Computed values

Y7Ta3O18 [P-1, no. 2] was studied in r2SCAN shifted to the HSE06 gap, where its refractive index at 589 nm (at 8° from c) equals 2.04, its refractive index at 589 nm (at 8° from b) equals 2.08 and its refractive index at 589 nm (nearly perpendicular to the bc plane) equals 2.09. Sr11Ca4 [P4_2/mnm, no. 136] was studied in DFT (r2SCAN), where its computed band gap equals 0.00 eV.